Calculated properties

Calculations on Fd$\bar{3}$m germanium (110) grown on I$\bar{4}$2d silver gallium sulfide (101) with r²SCAN+rVV10 yield a work of separation of 1.06 J/m², a shortest distance across of 2.33 Å and an interface dipole of -0.283 eV.

With r²SCAN+rVV10, we obtain for P63mc CdSe(0001)A on R-3m Bi2GeTe4(0001) a work of separation of 0.349 J/m², a shortest distance across of 3.20 Å and an interface dipole of 0.442 eV.